LaHfAs (lanthanum hafnium arsenide) (P4/nmm) by PET-MAD-S 1.6 (machine-learned potential) => volume 24.3 Å³ per atom
Na5CsH4F2 (Cmmm) by LDA => volume 16.2 Å³ per atom
K3ClBr2 (P-3m1) by HSE => volume 35.3 Å³ per atom
Pb5Si3 (lead silicide) (Cm) by r²SCAN+SOC => volume 32.5 Å³ per atom
SrCdO2 (strontium cadmium oxide) (P4/mmm) by GGA-PBEsol => volume 14.8 Å³ per atom
Ba2TiSnS6 (barium titanium tin sulfide) (Fm-3m) by GGA-PBEsol => volume 23.2 Å³ per atom
Zn8SeTe7 (P-4m2) by r²SCAN+D3(BJ)-ATM => volume 27.4 Å³ per atom
CaAg3Al2 (Cmmm) by LDA => volume 18.4 Å³ per atom
AlGa2Ge (aluminum gallium germanide) (P4/mmm) by MS-B86bl => volume 17.7 Å³ per atom
YPd3Ga4 intermetallic (P4/mmm) by PET-OMat-S (machine-learned potential) => volume 18.7 Å³ per atom
CdHgZn3Se5 (cadmium mercury zinc selenide) (Imm2) by GGA-PBEsol => volume 24.6 Å³ per atom
CdSnSeTe (P4mm) by HISS => volume 28.1 Å³ per atom